Simulation summary

According to r2SCAN, tetragonal Cs₄TaV₂PN₈ [#122] has a r2SCAN high-frequency relative permittivity of 7.80.